DFT results

amorphous InGaZnO<sub>4</sub> bearing 6.9 OH groups per square nanometer, C atom (bonded to H, 2 C and Pt) of intact adsorbed Pt(MeCp)Me3, surface coverage 0.86 nm⁻² by PBEsol ΔSCF on r2SCAN+rVV10 geometries (remark: not checked against measurements; one small patch, and a learned potential made the glass; the surface is metastable, as it has a lower form; partly dissociated, with a bond stretched by over 18%; a bond of the surface opens) -> core-level C 1s binding-energy shift (relative to C bonded to H, 2 C and Pt in gaseous Pt(MeCp)Me3, 1.42, 1.43 and 2.33 Å from its heavy neighbours) -1.42 eV
(0001)-oriented β-Si<sub>3</sub>N<sub>4</sub> with surface concentrations of 6.0 × 10¹⁴ NH<sub>2</sub>/cm² and 6.0 × 10¹⁴ NH/cm², C atom (in a molecule with no bond to the surface; bonded to H and 2 C; one of 4 alike) of intact adsorbed benzotriazole, surface coverage 0.67 nm⁻² by r2SCAN ΔSCF on r2SCAN+rVV10 geometries (remark: not checked against measurements) -> core-level C 1s binding-energy shift (relative to C bonded to H and 2 C in gaseous benzotriazole, a mean over 4 such atoms) -1.52 eV, initial-state part of the C 1s shift (relative to C bonded to H and 2 C in gaseous benzotriazole, a mean over 4 such atoms) -0.66 eV, final-state (screening) part of the C 1s shift (relative to C bonded to H and 2 C in gaseous benzotriazole, a mean over 4 such atoms) -0.86 eV
Si(100)-(2×1), with one F on each dimer atom, C atom (in C2H4; bonded to 2 H and C, and to Si of the surface; one of 2 alike) of reacted C2H4 (inserted into a surface Si-Si bond), coverage 0.85 per nm² by HSE06 ΔSCF on r2SCAN+rVV10 geometries (remark: not checked against measurements; other products may be lower) -> core-level C 1s binding-energy shift (relative to C bonded to 2 H and C in gaseous C2H4) -0.33 eV
C in Fd-3m, Al on C's site next to a vacancy of C, charge +1, atom: C with 4 C at 1.51 to 1.55 Å, 2.7 Å from the defect by HSE06 ΔSCF on r2SCAN geometries (remark: such values missed their lab check; one k-point can split like atoms by about 0.3 eV; less sure, as charge may have moved towards the hole) -> core-level C 1s binding-energy shift (relative to the perfect crystal) 0.58 eV